Simulation summary

Crystal & Space group & System & Method & Remark & Result \\
\hline
rock salt Zn0.67Mg0.33O with Se on 4.17% of the anion sites & - & stress-free, one quasi-random Zn32Mg16O46Se2 cell & DFT-LDA & the same calculation in r2SCAN+rVV10 missed its lab check & total energy relative to the wurtzite structure 110.8 meV per formula unit \\
SnS-type SnSiSeTe monolayer with Si and Se on top and Sn and Te on the bottom & - & uniform polarization reversal at fixed lattice & HSE06 on r2SCAN+rVV10 geometries & not checked against measurements; not at this method's own saddle & barrier to polarisation reversal 757.37 meV per 4-atom cell \\
amorphous In-Ga-Zn oxide (In:Ga:Zn = 3:1:2) & - & In atom (bonded to 6 O; 3.20 Å from the defect) at an O vacancy holding one H (charge -1; as H on metal; the missing O was bonded to 1 In, 1 Ga and 2 Zn; nearest metals Ga at 2.0 Å, Zn at 2.1 Å, Zn at 2.1 Å, In at 2.5 Å and Ga at 3.3 Å) & r2SCAN meta-GGA & such values missed their lab check, which had only other elements; a learned potential made the glass; it may ionize in a larger cell; metals trap two of the electrons, and in HSE06 such forms are almost never as stable as charge +1 & ¹¹⁵In quadrupolar coupling constant C_Q 288 MHz; ηQ 0.29 \\
a-InZnO (In:Zn = 1:3) & - & H atom (neighbours Zn at 1.75 Å (which has 3 O), In at 1.87 Å (3 O); nearest O at 2.41 and 2.55 Å) at an O vacancy holding two H (charge 0; as two H on metals; the missing O was bonded to 3 In and 1 Zn; nearest metals In at 1.7 Å, Zn at 2.3 Å, In at 2.4 Å, In at 2.7 Å and In at 3.6 Å) & LAK on r2SCAN geometries & such values missed their lab check, which had only other elements; a learned potential made the glass & ²H quadrupole coupling constant C_Q 0.060 MHz; ηQ 0.30 \\
reaction MoCp(CO)2(NO)* → Mo(CO)2(NO)* + (Cp)* on Mo(110) precovered with 11.4 O per nm² & - & 1.75 nm² cell & rev-vdW-DF2 & this method missed its lab check on clean surfaces' barriers; the layer has a lower arrangement that the search missed; the layer rearranges into a higher form than its reference, and a lower one may exist; the clean surface's value is doubtful & coverage-induced shift of the transition-state energy from its clean-surface value, both relative to the gas phase 3.76 eV \\
reconstructed bare monoclinic HfO2(001) with O then replaced by S at 8.5 per nm² & - & recoil ejection of HfS from the surface, kick along the outward normal to the group HfS as a whole with ligands that it shared with its neighbours, which has 2 Hf-O, 3 Hf-S and 1 S-Hf bonds to the surface and whose Hf lies 1.38 Å below the highest atom, 1.06 nm² cell at 0 K, one trajectory after a recoil of 15.58 eV & r2SCAN molecular dynamics & - & HfS2 exit angle relative to the normal as it clears the surface 39 °; lateral center-of-mass kinetic energy of HfS2 upon detachment from the surface 0.65 eV; rotational and vibrational kinetic energy of HfS2 on leaving the surface 0.56 eV; total kinetic energy of the slab atoms at the moment the HfS2 comes clear 2.67 eV; maximum displacement magnitude among slab atoms when the HfS2 has just cleared the surface 0.95 Å \\
the reaction Co(CO)4* → Co(CO)3* + CO* on Co/Si-terminated CoSi(100) precovered with 12.8 H per nm² & - & 1.17 nm² cell & harmonic transition-state theory on rev-vdW-DF2 & this method missed its lab check on clean surfaces' barriers; the layer rearranges into a higher form than its reference, and a lower one may exist; it may split as it lands; may be too fast, as any rise to the separated fragments isn't counted; further bonds break past the saddle & log10 k_fwd (s⁻¹) at 200 °C 10.7; log10 k_fwd (s⁻¹) at 300 °C 11.2; log10 k_fwd (s⁻¹) at 400 °C 11.6 \\
bare W(110) & - & C atom (in C8H10O2Ru; bonded to O and Ru, and to 3 W of the surface; one of 2 alike) of the adsorbed product of the step Ru(dmbd)(CO)3 → Ru(dmbd)(CO)2* + CO* (dmbd = 2,3-dimethylbutadiene), coverage 0.88 per nm² & RPBE ΔSCF on r2SCAN+rVV10 geometries & its lab check passed, but had no case like this; the product may have lower forms & C 1s core-level binding energy relative to EF (calibrated against one experimental peak) 284.44 eV \\
β-Si3N4(0001) slab terminated by 6.0 OH and 6.0 NH per square nanometer of surface & - & intact adsorbed ZrCl4, coverage 0.67 per nm² & r2SCAN on r2SCAN+rVV10 geometries & the surface is metastable, as it has a lower form; a bond of the surface opens & vacuum level (VL) shift due to the adsorbate, referenced to the adsorbate-free surface 0.41 eV \\
SiH2CH3–H bond-breaking step SiH3CH3* → SiH2CH3* + H* on Si-terminated NbSi2(10-12) with 7.8 CH3 nm⁻² preadsorbed & - & 1.53 nm² cell & optB88-vdW//rev-vdW-DF2 & the same calculation in rev-vdW-DF2 missed its lab check on clean surfaces' barriers; the barrier may be far too high, as the path may not begin at the reactant's lowest pose; the surface itself rearranges; the layer rearranges into a higher form than its reference, and a lower one may exist; may include a further rebuilding of the surface; it binds differently on the clean surface & coverage-induced shift of the transition-state energy from its clean-surface value, both relative to the gas phase 0.89 eV \\
cubic AlMo3 & Pm-3n & Co solute, rich limits set by the pure elements or spontaneous vacancies, ignoring other compounds & RPBE on r2SCAN geometries & the same calculation in r2SCAN missed its lab check; this route is in doubt & Mo-rich equilibrium activation enthalpy of diffusion via V_Mo, with its most stable site as the zero of energy 5.91 eV; Q (V_Mo mechanism, equilibrium, Al-rich, from the most stable site) 5.10 eV \\
4H-SiC with SiO2 films on its polar faces (model 4) & - & Si atom (bonded to 4 C at 1.87 to 1.92 Å; 2.9 Å from the defect's centre; 3.2 Å into the 4H-SiC from the interface at the Si face (0001) of 4H-SiC) at a regular C-C bond with added O (charge 0; 0.5 Å into the 4H-SiC from the interface at the Si face (0001) of 4H-SiC) in a stack & r2SCAN ΔSCF on HSE06 geometries & atoms' shifts narrowly missed their lab check; one small model of the interface; a bond of the stack has broken; the named bond stays whole, and another breaks; the frozen core made Si's shifts 12% too large in test molecules & Si 2p core-level shift relative to the same atom in the defect-free structure 0.01 eV \\